{"compound": "AgInGeS4", "space_group": "I-4", "method": "r2SCAN+rVV10", "maximum zone-center phonon frequency without the nonanalytic correction [cm⁻¹]": 386, "IR intensity ratio I_max/ΣI [%]": 29, "IR intensity of the strongest mode [km/mol per formula unit]": 542, "total integrated infrared absorption intensity per unit volume [km/mol per Å³]": 11.77}
{"compound": "Mg-Ta-Os compound MgTaOs2", "space_group": "Fm-3m", "method": "r2SCAN", "maximum zone-center phonon frequency without the nonanalytic correction [cm⁻¹]": 345, "minimum optical vibrational frequency [cm⁻¹]": 137, "RMS phonon frequency [cm⁻¹]": 200}
{"compound": "Ba-Be compound BaBe13", "space_group": "Fm-3c", "method": "r2SCAN", "maximum zone-center phonon frequency without the nonanalytic correction [cm⁻¹]": 665, "minimum optical vibrational frequency [cm⁻¹]": 128, "RMS phonon frequency [cm⁻¹]": 460}
{"compound": "fergusonite YNbO4", "space_group": "C2/c", "method": "r2SCAN", "maximum zone-center phonon frequency without the nonanalytic correction [cm⁻¹]": 811, "scattering efficiency S of the strongest band at Raman shifts from 120 to 400 cm⁻¹ [10⁻⁹ per cm and steradian]": 264.9, "area of the most intense Raman band in the 120–400 cm⁻¹ range as a percentage of the full-spectrum area [%]": 21, "total Raman efficiency S_tot in the 120–400 cm⁻¹ window without LO lines [10⁻⁹ per cm and steradian]": 751.2, "experiment": "highest zone-centre phonon 832 cm⁻¹ (M fergusonite (monoclinic), Raman-active modes only, Raman spectroscopy)"}
{"compound": "VTeI", "space_group": "I-4m2", "method": "r2SCAN", "maximum zone-center phonon frequency without the nonanalytic correction [cm⁻¹]": 269, "IR intensity ratio I_max/ΣI [%]": 36, "IR intensity of the strongest mode [km/mol per formula unit]": 23, "total integrated infrared absorption intensity per unit volume [km/mol per Å³]": 0.73, "ν (strongest IR line) [cm⁻¹]": 182}
{"compound": "MgTaB4 (magnesium tantalum boride)", "space_group": "P6/mmm", "method": "r2SCAN", "maximum zone-center phonon frequency without the nonanalytic correction [cm⁻¹]": 878, "minimum optical vibrational frequency [cm⁻¹]": 191, "RMS phonon frequency [cm⁻¹]": 523}
{"compound": "SrCuMg14O16 (strontium copper magnesium oxide)", "space_group": "Pmmm", "method": "r2SCAN+U", "maximum zone-center phonon frequency without the nonanalytic correction [cm⁻¹]": 711}
{"compound": "ilmenite-type zinc metagermanate", "space_group": "R-3", "method": "r2SCAN", "maximum zone-center phonon frequency without the nonanalytic correction [cm⁻¹]": 708, "integrated infrared intensity per unit volume over the 770–1250 cm⁻¹ region [km/mol per Å³]": 0.00}
{"compound": "SrFeIrO6", "space_group": "P312", "method": "r2SCAN", "maximum zone-center phonon frequency without the nonanalytic correction [cm⁻¹]": 687, "IR intensity ratio I_max/ΣI [%]": 48, "IR intensity of the strongest mode [km/mol per formula unit]": 5021, "total integrated infrared absorption intensity per unit volume [km/mol per Å³]": 89.10, "ν (strongest IR line) [cm⁻¹]": 502}
{"compound": "Al23B50", "space_group": "P-1", "method": "r2SCAN", "maximum zone-center phonon frequency without the nonanalytic correction [cm⁻¹]": 1001, "minimum optical vibrational frequency [cm⁻¹]": 175, "RMS phonon frequency [cm⁻¹]": 590}